Simulation summary

crystal & symmetry & case & method & remark & ΔE_sub [eV] \\
\hline
mullite-type Bi2Al4O9 & - & Sb substitutional on Bi, on 1 of 4 sublattice sites & r2SCAN+D3(BJ)-ATM & - & -0.2 \\
Y4SiGeS2 & I-4m2, #119 & Bi substitutional on Ge, on 1 of 4 sublattice sites & GGA-PBEsol & - & 0.4 \\
Ag7Cu2In3 & Pm, #6 & Cd substitutional on In (12-fold site), on 1 of 9 sublattice sites & vdW-DF2 & doubtful: it includes the strain energy of another functional's geometry & -0.1 \\
Ga2AlN2As & P3m1 & Cd substituting for Al (3-fold site), 1 in 6 & vdW-DF2 & doubtful: it includes the strain energy of another functional's geometry & 0.8 \\
L12 FePd3 & Pm-3m, #221 & In substitutional on Pd, on 1 of 24 sublattice sites & TM & doubtful: it includes the strain energy of another functional's geometry & -0.7 \\
Ca3LaPt8 & Cm & Y substituting for Ca (next to 4 Ca and 12 Pt), 1 in 9 & HSE & doubtful: it includes the strain energy of another functional's geometry & -0.8 \\
BaRh3Ge2 & P6/mmm, #191 & As substitutional on Ge, on 1 of 12 sublattice sites & optPBE-vdW & doubtful: it includes the strain energy of another functional's geometry & 0.0 \\
Mg2SiO4 & P-3m1, #164 & Mn substitutional on Mg (site 1 of 2), on 1 of 12 sublattice sites & GAM & - & 1.3 \\
Hf5SnSb2 & C2/c, #15 & Al substitutional on Sn, on 1 of 4 sublattice sites & DFT-LDA & doubtful: it includes the strain energy of another functional's geometry & -0.6 \\
RbLiZnO2 & C2/m, #12 & Au substitutional on Zn, on 1 of 6 sublattice sites & r2SCAN+D4 & - & 4.1 \\
wurtzite-stannite MgCu2SiSe4 & - & Bi substitutional on Si, on 1 of 4 sublattice sites & GGA-PBEsol & doubtful & 1.6 \\
HgZnSe2 & P-4m2, #115 & Br substitutional on Se, on 1 of 16 sublattice sites & SevenNet-l3i5 (machine-learned potential) & - & -0.3 \\